Computed values

Compound & Case & Theory & Remark & Result \\
\hline
clean tantalum (110) surface & ordered monolayer of the amine C12H27N (R-NH2 → RNH2*, R = dodecyl) & optB88-vdW on rev-vdW-DF2 geometries & this kind of calculation missed its lab check & energetically most favorable coverage on a per-molecule basis (out of 3.72, 4.35 and 5.21) 3.72 molecules/nm² \\
clean ruthenium (0001) surface & ordered monolayer of the carboxylic acid C12H25NO2 (R-COOH → RCOO* + ½ H2, R = 11-aminoundecyl) & BEEF-vdW on rev-vdW-DF2 geometries & this kind of calculation missed its lab check & energetically most favorable coverage on a per-molecule basis (out of 3.97, 4.54 and 5.29) 5.29 molecules/nm² \\
hydrogen-terminated silicon (111) surface with a single hydrogen atom on every outermost silicon atom & ordered monolayer of the alkene C13H27N (Si-H* + R-CH=CH2 → Si-CH2CH2R*, R = 11-aminoundecyl) & r2SCAN+rVV10 on rev-vdW-DF2 geometries & this kind of calculation missed its lab check & energetically most favorable coverage on a per-molecule basis (out of 3.13, 3.91 and 5.21) 3.91 molecules/nm² \\
bare Ni(111) & ordered monolayer of the alcohol C4H10O (R-OH → RO* + ½ H2, R = butyl) & optB88-vdW on rev-vdW-DF2 geometries & this kind of calculation missed its lab check & energetically most favorable coverage on a per-molecule basis (out of 3.85, 4.81 and 5.5) 4.81 molecules/nm² \\
bare w-ZnO(10$\bar{1}$0) & ordered monolayer of the amine C6H7N (R-NH2 → RNH2*, R = phenyl) & rev-vdW-DF2 & this kind of calculation missed its lab check & energetically most favorable coverage on a per-molecule basis (out of 2.39, 2.98 and 3.98) 2.39 molecules/nm² \\
bare TiN(100) & ordered monolayer of the carboxylic acid C12H24O3 (R-COOH → RCOO* + ½ H2, R = 11-hydroxyundecyl) & rev-vdW-DF2 & this kind of calculation missed its lab check & energetically most favorable coverage on a per-molecule basis (out of 3.2, 3.74 and 4.48) 4.48 molecules/nm² \\
bare Cu(100) & ordered monolayer of the thiol C11H25NS (R-SH → RS* + ½ H2, R = 11-aminoundecyl) & r2SCAN+rVV10 on rev-vdW-DF2 geometries & this kind of calculation missed its lab check; without the metal adatoms that real thiolates bind & energetically most favorable coverage on a per-molecule basis (out of 3.94, 4.51 and 5.26) 3.94 molecules/nm² \\
hydroxylated rutile SnO2(110), with 4.7 terminal OH and 4.7 bridging OH per nm² & ordered monolayer of the aminosilane C16H37NSi (O-H* + R-SiMe2(NMe2) → O-SiMe2R* + HNMe2, R = dodecyl) & rev-vdW-DF2 & this kind of calculation missed its lab check; sensitive to the slab's thickness & surface density that minimises the energy per molecule, of the two values 2.33 and 3.11 2.33 molecules/nm² \\